Simulation summary

r²SCAN gives TiSrO3 (#221) (cubic perovskite, (001)[110] shear, remaining stress components relaxed) (remark: in r2SCAN the structure is unstable, or nearly so, even before it's strained) a d(Sr–O) of the most stretched bond at shear strain γ = 38.5% of 3.333 Å.